Q: What does PET-OMat-S (machine-learned potential) give for Fe<sub>3</sub>CoPt<sub>2</sub> in P2/m, No. 10 ((010) biaxial strain, ε = -2.4%)?
A: The volume is 12.9 Å³ per atom.